At the ωB97M-V//r2SCAN+rVV10 level, 3-hexyne adsorbed on amorphous SiO<sub>2</sub> surface with an OH density of 4.1 nm⁻² (A = 1.45 nm² per cell) (remark: not checked against measurements; one patch of a glass that a learned potential made; the slab has a lower form) shows a molecular E<sub>ads</sub>, negative for exothermic adsorption of -0.86 eV.